Simulation summary

VHfC (P3m1), on the lattice of TaVC
functional: PBEsol
mean density of states in a window of roughly ±0.2 eV centred on E_F: 1.019 states/eV per atom
⟨v_F⟩: 2.506 10⁵ m/s

Co5Cu3 (Fmm2), -0.5% biaxial strain in the (010) plane
functional: PBEsol
mean density of states in a window of roughly ±0.2 eV centred on E_F: 0.970 states/eV per atom
DOS spin polarization near E_F: -67.21 %
largest local spin magnetic moment μ_spin: 1.594 μB
strain energy: 0.799 meV/atom
mean biaxial stress (tension positive): -2.112 GPa

AlCu2Co (Immm), +0.75% biaxial strain in the (001) plane
functional: PBEsol
mean density of states in a window of roughly ±0.2 eV centred on E_F: 0.683 states/eV per atom
⟨v_F⟩: 3.397 10⁵ m/s
strain energy: 1.378 meV/atom
mean biaxial stress (tension positive): 2.689 GPa

VSnS4, sheet, +2% uniaxial strain in its plane, at right angles to a shortest lattice vector
functional: PBE
mean density of states in a window of roughly ±0.2 eV centred on E_F: 0.439 states/eV per atom
DOS spin polarization near E_F: 59.61 %
largest local spin magnetic moment μ_spin: 0.728 μB

AlBiO2Te (I4mm)
functional: PBE
mean density of states in a window of roughly ±0.2 eV centred on E_F: 0.027 states/eV per atom

Cd2Mg (Fd-3m), on the lattice of MgZn2
functional: PBE
mean density of states in a window of roughly ±0.2 eV centred on E_F: 0.200 states/eV per atom
Voigt–Reuss–Hill shear modulus: 76.12 GPa
VRH-averaged elastic modulus E: 202.1 GPa
second-order elastic constant C11: 259.9 GPa
second-order elastic constant C12: 163.3 GPa
second-order elastic constant C44: 103.3 GPa

InVCSn (P3m1), at 1 GPa
functional: PBEsol
mean density of states in a window of roughly ±0.2 eV centred on E_F: 0.649 states/eV per atom
DOS spin polarization near E_F: 28.74 %
largest local spin magnetic moment μ_spin: 0.367 μB

Na2NF (P-6m2), at 5 GPa
functional: MS2
mean density of states in a window of roughly ±0.2 eV centred on E_F: 0.256 states/eV per atom